DFT results

formula	symmetry	theory	calculated E_gap [eV]
Ga₄SnSb₂Te	I4̄2m	r2SCAN+rVV10	0.35